First-principles data

| Formula | System | Theory | Remark | Closest-approach distance at 1000 eV [Å] | Closest-approach distance at 3000 eV [Å] |
|---|---|---|---|---|---|
| single gas-phase pair of neutral Be and Tl atoms | lowest electronic state found, head-on collision, vs. center-of-mass energy | scalar-relativistic Hartree-Fock | not checked against measurements | 0.4037 | 0.2579 |
| an isolated pair of neutral B and Ca atoms | lowest electronic state found, head-on collision, by centre-of-mass energy | scalar-relativistic LDA | not checked against measurements | 0.3013 | 0.1755 |